Simulation summary

Q: What does r2SCAN meta-GGA give for InAlCl4 [P212121]?
A: The hole self-trapping energy is 1.34 eV and the depth of the self-trapped hole's level is 3.06 eV.

Q: What does r2SCAN meta-GGA give for Zn$_{2}$InTaO$_{6}$ [R3, No. 146]?
A: The hole self-trapping energy is 0.51 eV and the depth of the self-trapped hole's level is 1.64 eV.

Q: What does r²SCAN+rVV10 give for Mg$_{2}$SiSe$_{4}$ [I-4, No. 82] (remark: no self-trapped carrier was found)?
A: The hole self-trapping energy is 0.00 eV.

Q: What does r2SCAN meta-GGA give for NaCaHO [Pm, No. 6]?
A: The hole self-trapping energy is 0.90 eV and the depth of the self-trapped hole's level is 1.92 eV.

Q: What does r²SCAN+rVV10 give for CaMg$_{26}$O$_{27}$ [Fm-3m, No. 225]?
A: The hole self-trapping energy is 0.54 eV and the depth of the self-trapped hole's level is 1.53 eV.

Task: estimate the r2SCAN meta-GGA result for Ga(OH)$_{2}$F [P2$_{1}$/c, No. 14].
Answer: hole self-trapping energy 1.34 eV and depth of the self-trapped hole's level 3.90 eV

Task: estimate the r²SCAN+rVV10 result for LaSmO$_{2}$I$_{2}$ [P4mm, No. 99].
Answer: hole self-trapping energy 0.22 eV and depth of the self-trapped hole's level 1.22 eV

Task: estimate the r2SCAN meta-GGA result for BeGa$_{2}$Si$_{2}$O$_{8}$ [I4$_{1}$/acd, No. 142].
Answer: hole self-trapping energy 0.73 eV and depth of the self-trapped hole's level 2.06 eV

Q: What does r2SCAN meta-GGA give for Cs$_{2}$CeO$_{3}$ [Cmc2$_{1}$, No. 36]?
A: The hole self-trapping energy is 0.51 eV and the depth of the self-trapped hole's level is 1.23 eV.

Q: What does r2SCAN meta-GGA give for rutile GeO$_{2}$ [P4$_{2}$/mnm, No. 136]?
A: The hole self-trapping energy is 0.02 eV and the depth of the self-trapped hole's level is 0.70 eV.

Q: What does r2SCAN meta-GGA give for Rb2GeBr4 [P21/m]?
A: The hole self-trapping energy is 0.93 eV and the depth of the self-trapped hole's level is 2.17 eV.

Task: estimate the r2SCAN meta-GGA result for Ta$_{2}$Te$_{2}$O$_{9}$ [Pbcn, No. 60].
Answer: hole self-trapping energy 0.63 eV and depth of the self-trapped hole's level 1.71 eV

Q: What does r2SCAN meta-GGA give for Ca$_{4}$Ga$_{6}$O$_{13}$ [I-43m, No. 217]?
A: The hole self-trapping energy is 0.89 eV, the depth of the self-trapped hole's level is 1.96 eV and the depth of the level of a hole self-trapped on O is 1.96 eV.

Task: estimate the r2SCAN meta-GGA result for SrSi$_{3}$O$_{7}$ [P2$_{1}$, No. 4].
Answer: hole self-trapping energy 1.36 eV and depth of the self-trapped hole's level 2.94 eV

Q: What does r2SCAN meta-GGA give for Li2SrGeS4 [I-42m] (remark: no self-trapped carrier was found)?
A: The hole self-trapping energy is 0.00 eV.

Task: estimate the r2SCAN meta-GGA result for SrZnO2 [Pnma].
Answer: hole self-trapping energy 0.21 eV and depth of the self-trapped hole's level 0.70 eV